r2SCAN+rVV10 predicts that ZrCl<sub>4</sub>/O-terminated TiN(111), O filling the next N layer, one in three O bearing H (molecularly adsorbed at 1.08 per nm²) (remark: an idealized termination) has a deformation energy of the surface of 0.64 eV, a deformation energy of the adsorbate of 2.33 eV, an interaction energy of the deformed adsorbate and surface of -4.35 eV, a nonlocal dispersion term of the adsorption energy of -0.57 eV, a zero-point energy change on adsorption of 0.03 eV and a highest harmonic wavenumber of the adsorbate of 377 cm-1.
ωB97M-V//PBE0-D3(BJ) predicts that the gas-phase reaction SeEt2 + HF → SeEtF + C2H6 (remark: not checked against measurements) has a reaction enthalpy at 298 K of 53.4 kJ/mol, a Gibbs energy of reaction at 298 K and 1 bar of 47 kJ/mol, a Gibbs energy of reaction at 500 K and 1 bar of 42 kJ/mol and a Gibbs energy of reaction at 700 K and 1 bar of 38 kJ/mol.
B3LYP-D4/C-PCM gives the second transition state in the aqueous cleavage of the Si-O bond of Si(CH3)(OH)2-OH (a cluster model of a low-k organosilicate) by HF2⁻ (3 further explicit waters, etchant at 1 mol/L, associative path; at this point: 2 H transfers) a Si-O distance (bond to the leaving group) of 1.701 Å and a magnitude of the imaginary frequency of 562 cm-1.
r2SCAN+rVV10 predicts that EtOH adsorbed on amorphous HfO2 with 6.7 F per nm² (molecularly adsorbed at 0.84 per nm²) (remark: one small patch, and a learned potential made the glass; the surface is metastable, as it has a lower form; a bond of the surface opens) has a deformation energy of the surface of 0.34 eV, a deformation energy of the adsorbate of 0.06 eV, an interaction energy of the deformed adsorbate and surface of -2.01 eV and a nonlocal dispersion term of the adsorption energy of -0.23 eV.
r2SCAN+rVV10 predicts that the band of the Ge-H stretch of GeH bonded to three Si (one mode per cell) at the reacting site after the step Cl* + H* → HCl(g) (with one atom from each of two neighbouring top atoms that aren't dimerised (SiH-Cl and GeH-H); each site atom also has an outer H) on Si (001) (2×1 phase, H-capped elsewhere) (A<sub>cell</sub> = 2.4 nm²) (remark: the product may have lower forms) has a mean length of the stretching bonds of 1.539 Å and a Cartesian force constant between the bond's two atoms (along the bond) of 15.1 eV/Å².
LAK + Boltzmann transport gives CsCl-type NiAl(110) under a thin melt-quenched Al2O3 layer (layer of 48 atoms per nm², mean of 2 samples, 93 Å² surface cell) (remark: the same calculation in r2SCAN missed its lab check on pure metals; a learned potential made the layer) a diffuseness 1 - p of electron scattering (share of drift momentum lost, 0 if specular) of 0.663, an added resistivity times thickness per surface of a thick film (averaged over current directions) of 9.23 μΩ cm nm, an added resistivity times thickness per surface of a thick film (current along [001]) of 6.00 μΩ cm nm and an added resistivity times thickness per surface of a thick film (current along [1-10]) of 12.47 μΩ cm nm.
r²SCAN gives migration of the Ag interstitial in IGZO in P2/m (with its cations ordered, path: the lowest for long-range travel along one line, charge +1) (remark: a rival form or path lies close; it may have changed its form; not checked against measurements) a migration barrier at a hydrostatic volume change of +1.5% of 0.397 eV, a migration barrier at -2% biaxial strain in the (001) plane of 0.456 eV and a migration barrier at +1% strain under uniaxial stress along [100] of 0.249 eV.
r²SCAN predicts that the Σ17 (410)[001] symmetric tilt grain boundary in rutile TiO2 (remark: may depend on the cell's size) has a radius of the largest interstitial hole, to the nearest nucleus of 2.40 Å.
r2SCAN with HSE06 band edges + a hydrogenic model with r2SCAN's band mass predicts that a F<sub>O</sub> center in monoclinic gallium oxide (at the 4i position with 3 Ga nearest neighbours at 1.91 Å on average) (remark: the host's gap may be too narrow; this method missed its lab check) has a transition level above valence band (+1/0) of 4.17 eV and a transition level below conduction band (+1/0) of 0.03 eV.
HSE06 ΔSCF on r2SCAN+rVV10 geometries gives a surface N atom (bonded to 2 H and Si, and to Hf of the adsorbate; donating an H bond to N; level with the adsorbate-free surface's top heavy atom) beside the adsorbed product of the step N-H* + HfCl4 → N-HfCl3* + HCl on β-Si3N4(10-10) with 4.5 NH2 and 4.5 NH per nm² (coverage 0.76 per nm²) (remark: its lab check passed, but had no case like this; the product may have lower forms) a core-level N 1s binding energy (from the vacuum level of the adsorbate-free surface, calibrated to one measured line) of 403.14 eV and a core-level N 1s binding-energy shift (relative to the substrate's own line) of 1.73 eV.
r2SCAN+rVV10 predicts that polar orthorhombic (Pca21) ZrO2 with Zn on 6.25% of the cation sites and compensating vacancies on 3.12% of the O sites (stress-free, one quasi-random Zr30Zn2O62 cell, uniform polarization reversal with the polar and spacer layers swapping roles) has a mean travel of the anions relative to the cations of 0.475 Å and an effective charge of an anion over its travel of -1.98 e.
RPBE//rev-vdW-DF2 gives the rhodium aluminide(210) surface in Pm-3m (outer planes as cut: Al/Rh/Al/Rh at depths of 0.0/0.7/1.3/2.0 Å) (remark: not checked against measurements) a surface energy (at mid-range chemical potentials) of 1.87 J/m2.